Simulation summary

* gaseous SiCl(NH2)3, name: triaminochlorosilane: r2SCAN-D4//ωB97X-D3(BJ) (remark: not checked against measurements) first vertical ionization energy 8.94 eV, adiabatic ionization energy (AIE) 8.55 eV
* B-Ta2O5 (C2/c, no. 15), Ag-for-Ta substitution, with the pure elements as reservoirs: r2SCAN with HSE06 band edges (remark: not checked against measurements) formation energy (E_F = E_g/2) 11.74 eV, thermodynamically stable charge state at E_F = E_VBM + E_g/2 -3 e
* the reaction SiBr2I* → SiBrI* + Br* on Si-terminated tetragonal MoSi2(112): rev-vdW-DF2 (remark: not checked against measurements) surface reaction energy ΔE, each adsorbate in its own cell -0.45 eV
* a Si vacancy near the interface of pseudomorphic Si0.5Ge0.5 on Si(001), 3.5 Å into the Si0.5Ge0.5 from interface 1, at a site bonded to 2 Ge + 2 Si: HSE06 (remark: one site in one model; this method missed its lab check) U_eff = E(q+1) + E(q−1) − 2E(q) at q = -1 0.14 eV
* gas-phase ion-pair formation e⁻ + Si(vinyl)F → SiF⁺ + C2H3⁻ + e⁻: ωB97M-V//ωB97X-D3(BJ) (remark: not checked against measurements) reaction threshold energy from thermochemistry at 0 K 10.18 eV
* gas-phase silylation reaction TaBr5 + SiH2Cl2 → Ta(SiHCl2)Br4 + HBr: PW6B95-D3(BJ)//ωB97X-D3(BJ) (remark: not checked against measurements) Δ‡H at 298 K (singlet PES, referenced to separated reactants) 125.9 kJ mol⁻¹
* monoclinic HfZrO4 (Pc, no. 7), S-for-O substitution, an ordered alloy, in its lowest form at each charge: HSE06 (remark: the supercell may bias an open shell's anisotropy; not checked against measurements) minimum principal component of the elastic dipole tensor, charge state -1, Fermi level at the valence band maximum (positive for expansion) 5.8 eV, second-largest principal value of the elastic dipole tensor P_ij at q = -1 with the Fermi level at the valence band edge (positive sign for expansion) 16.6 eV, maximum eigenvalue of the elastic dipole tensor P_ij for q = -1 and E_F = E_VBM (positive = expansive) 26.0 eV
* amorphous Al2O3 surface bearing 7.2 OH groups per nm², octylphosphonic acid adsorbed, 2.22 nm² cell: transition-state theory on HSE06-D3(BJ)//r2SCAN+rVV10 (remark: not checked against measurements; includes a surface proton's move; one patch of a glass that a learned potential made; the slab has a lower form) Arrhenius desorption activation energy of the intact molecule at 250 °C 2.92 eV, base-10 logarithm of the rate constant for desorption of the intact molecule in s⁻¹ at 150 °C -12.1, base-10 logarithm of the rate constant for desorption of the intact molecule in s⁻¹ at 250 °C -5.4, base-10 logarithm of the rate constant for desorption of the intact molecule in s⁻¹ at 350 °C -0.9, base-10 logarithm of the rate constant for desorption of the intact molecule in s⁻¹ at 450 °C 2.3